First-principles data

Task: estimate the r²SCAN result for ZrTa2W3 in P4/mmm, tetragonal.
Answer: ab-plane electron-phonon resistivity at 300 K 11.95 μΩ·cm, phonon contribution to the c-axis resistivity at 300 K 29.16 μΩ·cm, dimensionless electron–phonon coupling λel-ph 0.656 and electronic mean free path at T = 300 K 5.209 nm

Q: What does SevenNet-l3i5 (machine-learned potential) give for RuAs4 in P-1, triclinic?
A: The Debye temperature (elastic) is 272.6 K.

Q: What does RPA@r2SCAN give for LiFe2SiP in I4mm, tetragonal?
A: The E_form is -0.3 eV per atom.

Task: estimate the rev-vdW-DF2 result for BaCuGe3 in I4mm, tetragonal.
Answer: average volume per atom 22 Å^3/atom